DFT results

amorphous InGaZnO$_4$ with a low mass density of 5.24 g cm⁻³, Zn atom (neighbours O at 1.89, 1.92, 2.05 and 2.08 Å; nearest metal In at 2.92 Å; 2.36 Å from the defect) at interstitial H (charge +1; as a hydroxyl; nearest metals Zn at 2.4 Å, In at 2.5 Å, In at 2.7 Å, In at 2.7 Å and Zn at 3.6 Å) / DFT (r2SCAN) (remark: not checked against measurements; a learned potential made the glass; without the cell's charged background, about 0.2 eV higher per unit of positive charge; with the core hole its sign may differ) / initial-state Zn 1s binding-energy shift (relative to its element's mean in the defect-free film): 0.03 eV / initial-state Zn 1s binding-energy shift (relative to the same atom without the defect): 0.60 eV